Q: What does r2SCAN+rVV10 give for Ba5Al4Si4H6(0001) surface (R-3m, no. 166)?
A: The ionization potential (IP) is 3.0 eV.